Simulation summary

PtLi2 in P6/mmm, hexagonal; DFT-HSE06 (remark: not checked against measurements; the lattice has imaginary phonons at 295 K in one or more functionals); ballistic conductance per area (across the (0001) plane) 0.861 ×10¹⁵ S/m²; ballistic conductance per area (across the (10-10) plane) 0.336 ×10¹⁵ S/m²; ballistic conductance per area (across the (11-20) plane) 0.326 ×10¹⁵ S/m²; ballistic conductance per area (across the (10-11) plane) 0.722 ×10¹⁵ S/m²; ballistic conductance per area (mean over all planes) 0.563 ×10¹⁵ S/m²
W(110) (clean surface), reaction Ru(tmm)(CO)3 → Ru(tmm)(CO)2* + CO* (Ru(tmm)(CO)3 = tricarbonyl(trimethylenemethane)ruthenium) at a full inhibitor layer of butanal (bound by butanal → C4H7O* + ½ H2; 4.0 per nm²), 1.48 nm² cell, gas at 10 Pa; transition-state theory on rev-vdW-DF2//r²SCAN+rVV10 (remark: not checked against measurements; the inhibitors move aside, over an unknown barrier; with estimated vibrations); Arrhenius activation energy of the reaction from the adsorbed state (250 °C) 1.24 eV; log10 of the rate constant of the reaction from the adsorbed state in s⁻¹ (250 °C) -1.6; log10 of the reverse rate constant in s⁻¹ (250 °C) 3.3; log10 of the forward rate per site in s⁻¹, ignoring the reverse reaction (250 °C) -12.9